First-principles data

Task: estimate the DFT (r2SCAN) result for La$_2$NbRh$_3$As$_4$ [P$\bar{4}$m2, tetragonal].
Answer: E$_f$ -1.0 eV/atom

Q: What does DFT (r2SCAN) give for Mg$_2$Hf$_2$Zr [I4/mmm, tetragonal]?
A: The E$_f$ is 0.0 eV/atom.

Task: estimate the r2SCAN+rVV10 result for Tl$_2$Tm$_2$PaS$_6$ [C2/m, monoclinic].
Answer: E$_f$ -1.8 eV/atom

Q: What does DFT (r2SCAN) give for VZnSn$_4$ [P4/mcc, tetragonal]?
A: The E$_f$ is 0.1 eV/atom.

Task: estimate the r2SCAN+rVV10 result for ordered In$_{0.25}$Ga$_{0.75}$Sb [P$\bar{4}$3m, cubic].
Answer: E$_f$ -0.2 eV/atom

Q: What does r2SCAN+rVV10 give for Na2MgGeBr6 [R3]?
A: The E$_f$ is -1.4 eV/atom.

Task: estimate the DFT (r2SCAN) result for V$_2$Fe$_2$Co [Cmcm, orthorhombic].
Answer: E$_f$ -0.1 eV/atom

Task: estimate the DFT (r2SCAN) result for Fe6CoIr [P4/mmm].
Answer: E$_f$ -0.1 eV/atom

Q: What does r2SCAN+U give for La$_2$CoFeO$_6$ [Fm$\bar{3}$m, cubic]?
A: The E$_f$ is -2.7 eV/atom.

Q: What does DFT (r2SCAN) give for RbAgO [I4/mmm, tetragonal]?
A: The E$_f$ is -0.9 eV/atom.

Task: estimate the r2SCAN+rVV10 result for Cs$_5$Sb$_2$Br$_2$ [Cmce, orthorhombic].
Answer: E$_f$ -1.2 eV/atom

Q: What does DFT (r2SCAN) give for LaMn2Si [R3m]?
A: The E$_f$ is -0.4 eV/atom.

Q: What does DFT (r2SCAN) give for Rb2NaPbF6 [I4/m]?
A: The E$_f$ is -2.7 eV/atom.

Q: What does r2SCAN+rVV10 give for MgSnSb [P2$_1$/m, monoclinic]?
A: The E$_f$ is -0.2 eV/atom.

Task: estimate the DFT (r2SCAN) result for Ag$_4$Zn$_2$Al$_3$ [C2/m, monoclinic].
Answer: E$_f$ 0.0 eV/atom

Task: estimate the DFT (r2SCAN) result for IrGa$_2$Ge [Cmcm, orthorhombic].
Answer: E$_f$ -0.2 eV/atom

Q: What does r2SCAN+rVV10 give for Y$_2$InP [R$\bar{3}$m, rhombohedral]?
A: The E$_f$ is -1.2 eV/atom.

Q: What does DFT (r2SCAN) give for ZrPdAgIn [F$\bar{4}$3m, cubic]?
A: The E$_f$ is -0.5 eV/atom.

Task: estimate the DFT (r2SCAN) result for Na$_2$TmReN$_4$ [Pmn2$_1$, orthorhombic].
Answer: E$_f$ -0.8 eV/atom

Task: estimate the DFT (r2SCAN) result for Zr$_3$Zn$_2$Al [P4/mmm, tetragonal].
Answer: E$_f$ -0.4 eV/atom

Q: What does DFT (r2SCAN) give for CoPt$_2$Zn$_8$ [Immm, orthorhombic]?
A: The E$_f$ is -0.3 eV/atom.

Task: estimate the r2SCAN+rVV10 result for BaTe$_2$ [Pnma, orthorhombic].
Answer: E$_f$ -1.4 eV/atom

Task: estimate the DFT (r2SCAN) result for Mg2CoCr3S8 [R-3m].
Answer: E$_f$ -1.1 eV/atom

Task: estimate the DFT (r2SCAN) result for Ru2HfGa [Fm-3m].
Answer: E$_f$ -0.6 eV/atom